Calculated properties

According to DFT (r2SCAN), the (012) twin boundary in m-ZrO2 (remark: a lower structure may exist; may depend on the cell's size) has a distance of closest approach between O atoms of 2.49 Å, a minimum O-Zr distance of 1.92 Å and a distance of closest approach between Zr atoms of 3.21 Å.
At the DFT (r2SCAN) level, the Σ5 (210)[001] symmetric tilt grain boundary in rutile SnO2 (remark: may depend on the cell's size) shows a distance of closest approach between O atoms of 2.55 Å, a minimum O-Sn distance of 2.00 Å and a distance of closest approach between Sn atoms of 3.20 Å.